When orthorhombic HgSnSe (Cmme) is calculated with HISS+SOC, the DOS near EF (about ±0.2 eV) is 0.093 states/eV per atom.

We ran r²SCAN+rVV10 on HfZr2NbN4 (Pmm2) and found that its DOS near EF (about ±0.2 eV) is 0.359 states/eV per atom.

We ran DFT (r2SCAN) on tetragonal CaAgCuSi2 (I-4m2) (at a pressure of 4.5 GPa) and found that its DOS near EF (about ±0.2 eV) is 0.258 states/eV per atom.

When NiAs-type TiAs (P63/mmc) (+4.5% shear strain between [11-20] and [1-100]) is calculated with LAK, the DOS near EF (about ±0.2 eV) is 0.758 states/eV per atom, the mean Fermi velocity ⟨vF⟩ is 3.163 10⁵ m/s, the energy relative to the unstrained structure is 6.408 meV atom⁻¹ and the τ is 2.487 GPa.